First-principles data

Within GGA-PBEsol, Na2NiO2 in Immm (ε_biax = -1% in the (100) plane) is found to have an electron effective mass of 1.17 electron masses. ordered HfS1.2Te0.8 in P3m1 (+2.25% equibiaxial strain in (0001), other strain components zero) was studied in HSE06+D3(BJ), where its computed band gap equals 0.48 eV. Zr2MnAg in P4/mmm (at 7.5 GPa) was studied in HSE, where its volume equals 17.2 Å³ per atom. Within MACE-MPA-0 (machine-learned potential), MoCo4Al5 in P4/mmm (ε_biax = -3% in the (100) plane) is found to have an energy relative to the unstrained cell of 16.59 meV/atom and a mean in-plane stress, positive in tension of -7.066 GPa. Ba3SnS4 in Pmm2 was studied in r²SCAN, where its shear modulus (Hill average) equals 17.66 GPa, its Young's modulus (Hill average) equals 46.09 GPa, its Poisson's ratio (Hill average) equals 0.305, its longitudinal speed of sound in a polycrystal equals 3.797 km/s and its transverse speed of sound in a polycrystal equals 2.012 km/s. Within HSE, Lu2ScO2 in I4/mmm is found to have a computed band gap of 0.00 eV. Within MS2, Na2TeF6 in P-31m (P-31m configuration, 33% heteroatomic pairs) is found to have a volume of 12.5 Å³ per atom. Within HISS, PbFe4As10O22 in P-1 (+1% biaxial strain in the (001) plane, other dimensions held) (remark: not the ground state) is found to have a computed band gap of 3.16 eV. Hg2SiTe4 in I-42m was studied in DD-r2SCANH, where its computed band gap equals 1.44 eV. Within DFT-LDA, Hf2ZrVN4 in Pmmm (P = 6 GPa) is found to have a density of states within about 0.2 eV of the Fermi level of 0.504 states/eV per atom and a largest spin moment on one atom of 0.000 μB. Within r²SCAN, KCN5O2 in Cc (-1% biaxial strain in the (001) plane) is found to have an energy relative to the unstrained cell of 0.508 meV/atom and a mean in-plane stress, positive in tension of -0.328 GPa. GeSi5C5Sn in Pmm2 was studied in optB88-vdW, where its computed band gap equals 0.00 eV. Within r²SCAN, Cr4Al2SiC in P-6m2 (remark: doubtful) is found to have a density of states within about 0.4 eV of the Fermi level of 0.689 states/eV per atom, a spin polarisation near the Fermi level of 5.16 % and a largest spin moment on one atom of 2.745 μB. Fe4PtPd3 in P4/mmm (cell parameters taken from Fe4CoPd3) was studied in HISS, where its computed band gap equals 0.00 eV. Ba2GaSn2 in Cmc21 was studied in PET-MAD-S 1.6 (machine-learned potential), where its volume equals 36.8 Å³ per atom. Co2Ni2Cu3 in Imm2 (P = 8 GPa) was studied in vdW-DF2, where its computed band gap equals 0.00 eV. hexagonal close-packed ruthenium metal (+1.6% equibiaxial strain in (0001), other strain components zero) was studied in HSE, where its computed band gap equals 0.00 eV. In experiments on unstrained Ru (hexagonal, P63/mmc), the band gap is 0 eV (a metal, no gap). Ga7N2P5 in I-4m2 (ε = +2.25% along [001], all other strain components zero) was studied in GGA-PBEsol (remark: doubtful: the gap is so narrow that the bands may be inverted), where its electron effective mass equals 0.06 electron masses. Within AM05, Ti2Ni3 in Cmcm (+3% uniaxial strain along [100]) is found to have a computed band gap of 0.00 eV. Within r2SCAN+D3(BJ), C12H24N2S2 in P-1 (P = 3 GPa) is found to have a lattice constant a of 4.235 Å, a lattice constant b of 5.788 Å, a lattice constant c of 13.38 Å, a density of 1.444 g/cm³, a mean distance to the nearest neighbour of 1.123 Å and a shortest distance from S to its first shell of neighbours of 1.665 Å. Al3CoNi in P3m1 was studied in EAM (force field), where its shear modulus (Hill average) equals 18.31 GPa, its Young's modulus (Hill average) equals 51.35 GPa, its elastic constant C11 equals 113.3 GPa, its elastic constant C12 equals 91.99 GPa, its elastic constant C13 equals 61.78 GPa and its elastic constant C33 equals 129.2 GPa. ordered Ba0.5Ca0.5ZrO3 in Amm2 was studied in MACE-MPA-0 (machine-learned potential), where its volume equals 15.1 Å³ per atom. Within PBEsol+DMFT, Ta2Cr2AlC3 in P63/mmc (ε_biax = -0.5% in the (0001) plane) is found to have a largest lasting moment of a d shell in the paramagnet of 0.585 μB, a largest instantaneous moment of a d shell of 2.009 μB and a mass enhancement of the quasiparticles of 1.556. ordered Mg0.5Zn0.5Se0.75Te0.25 in C2 was studied in HSE, where its electron effective mass equals 0.17 electron masses.